Computed values

amorphous indium gallium zinc oxide with an atomic ratio of In:Ga:Zn = 1:3:6, O atom (bonded to 4 Zn; 2.75 Å from the defect) at an O vacancy with one H 2.5 Å away (charge -1; as H on metal; the missing O was bonded to 1 Ga and 2 Zn; the metals nearest to the vacant site are Zn at 1.3 Å, Ga at 1.7 Å, Ga at 2.8 Å, Zn at 2.9 Å and Zn at 3.4 Å) / r2SCAN meta-GGA (remark: not checked against measurements; a learned potential made the glass; metals trap two of the electrons, and in HSE06 such forms are almost never as stable as charge +1; without the cell's charged background, about 0.2 eV higher per unit of positive charge; with the core hole its sign may differ) / initial-state contribution to the O 1s binding energy shift from the average over O atoms in the defect-free film -0.09 eV / defect-induced initial-state shift in the O 1s binding energy of the same atom -0.15 eV
bare Cu(100), ordered monolayer of the phosphonic acid C6H2F5O3P (R-PO(OH)2 → RPO3H* + ½ H2, R = pentafluorophenyl), 3.16 molecules per nm², 2 per cell / BEEF-vdW on rev-vdW-DF2 geometries (remark: this kind of calculation missed its lab check; such changes were mostly too negative) / WF shift vs. uncoated substrate 0.13 eV
alpha-Al2O3, La substituting for Al paired with an O self-interstitial, charge -1, spin 1/2, about C1 symmetry, nucleus: Al with 7 O at 1.84 to 2.12 Å, 1.85 Å from the atom with the most spin / HSE06 hybrid DFT (remark: this charge is never the stable one; the isotropic part lacks core polarization) / principal ²⁷Al hyperfine coupling of smallest magnitude -27.2 MHz / ²⁷Al principal hyperfine constant Aii (middle in magnitude) -30.6 MHz / largest-magnitude principal component of A(²⁷Al) -31.7 MHz
unsupported 6-cation-layer Hf0.5Zr0.5O2 (111) slab cleaved from the monoclinic P21/c phase, Hf and Zr in alternate planes, bare, doped with 1 La for Hf and 1 interstitial H per 49 Å² cell, dopants in the second cation layer / one-shot HSE06 on r2SCAN+rVV10 orbitals and geometries (remark: not checked against measurements; the k-mesh can miss a band edge) / ionisation energy I for the face near the dopant sites 7.38 eV / ionization energy at the surface far from the dopants 7.41 eV / EA (surface nearest the dopants) 2.38 eV / χ (surface far from the dopants) 2.41 eV / calculated band gap (counting any surface states) 5.0 eV
bromellite (BeO), Ti at an interstitial site / DD-RSH-CAM (remark: a lower state may be missing; a further charge may be stable; this method missed its lab check) / highest thermodynamically stable charge state 4 e / lowest stable net charge -4 e
AlSb, Fe at an interstitial site, charge +1, 3 unpaired electrons / r2SCAN meta-GGA / Fe-Al bond length (3 nearest Al atoms) 2.71 Å / Fe–Al bond-stretching stiffness for each of the 3 Al atoms closest to Fe 1.3 eV/Å² / Fe–Al distance (4th nearest Al atom) 2.77 Å / Fe–Al stretching force constant for the 4th nearest Al atom 1.4 eV/Å² / Fe-Sb bond length (3 nearest Sb atoms) 3.03 Å / Fe–Sb bond-stretching stiffness for each of the 3 Sb atoms closest to Fe 0.5 eV/Å²
monoclinic ZrO2 (P21/c), Ge on Zr's site next to Si on Zr's site, in its lowest form at each charge / DD-r2SCAN (remark: its two charges lie on unlike sites or axes; not checked against measurements) / transition level (0/2-) above Ev 4.28 eV / pressure coefficient of the (0/-2) transition level relative to the valence band maximum 61 meV/GPa / pressure derivative of the (0/-2) level depth below the conduction-band minimum -59 meV/GPa
(010)-oriented β-Ga2O3 with a hydroxylated surface, 5.8 terminal and 5.8 bridge-bonded OH per nm², reaction O-H* + O-Ga(NMe2)2* → (O)2Ga(NMe2)* + HNMe2 (later ligand exchange; following O-H* + Ga(NMe2)3 → O-Ga(NMe2)2* + HNMe2; the grafted Ga is bonded to one O and one OH of the surface), 1.37 nm² cell / ωB97M-V//r2SCAN+rVV10 (remark: r2SCAN+rVV10 missed its lab check on barriers; other bonds change too) / activation barrier relative to an intermediate 0.34 eV / reverse reaction barrier measured from an intermediate 0.25 eV / energetic span of the reaction path, desorption included (largest rise from any state to a later one) 1.02 eV